DFT results

At the r²SCAN+rVV10 level, a surface Si atom (bonded to 3 N, and to C of the adsorbate; 0.2 Å below the adsorbate-free surface's top heavy atom) beside intact adsorbed RuCp2 on bare β-Si3N4(0001) (coverage 0.67 per nm²) (remark: the surface is metastable, as it has a lower form; partly dissociated, with a bond stretched by over 18%) shows a d_min(Si–N) of 1.63 Å, a distance from Si to its farthest bonded N neighbor of 1.84 Å and a Si–C bond length to the adsorbate of 1.97 Å.